First-principles data

DFT-HSE06 run on monoclinic HfSnS2Se2 (space group Pm, no. 6), nanosheet, 1L nanosheet (remark: doubtful) finished: EA = 6.06 eV
DFT-PBE run on monoclinic ordered Zr0.5Ti0.5S2 (space group P2_1/m, no. 11), (010) facet, 5.5 Å slab finished: EA = 5.60 eV